DFT results

Crystal; Symmetry; System; Functional; Remark; Result
cubic trimolybdenum silicide; Pm-3n; free-standing [111] nanowire (d = 0.59 nm), 16 atoms per repeat, as Mo12Si4, 300 K, current along the wire; PBEsol on rescaled r²SCAN geometries; "not checked against measurements; functionals differ widely on its moments"; "ballistic conductance at E − EF = -0.2 eV 0.786 G₀; ballistic conductance at E − EF = -0.1 eV 0.415 G₀; ballistic conductance at E − EF = +0.1 eV 0.567 G₀; ballistic conductance at E − EF = +0.2 eV 0.393 G₀"
trigonal Cu2Al3; P-3m1; free-standing [2-1-10] nanowire (d = 1.16 nm), 30 atoms per repeat, as Al18Cu12, 300 K, current along the wire; RPBE on rescaled r²SCAN geometries; "not checked against measurements; functionals differ widely on its moments"; "ballistic conductance Gb 7.90 G₀; Sharvin conductance per unit cross section GSh/A 0.555 ×10¹⁵ S/m²; (G_bal/A)/(G_bal/A)_bulk 0.912; ratio of electrical conductivity to that of the bulk for a common constant relaxation time 0.607"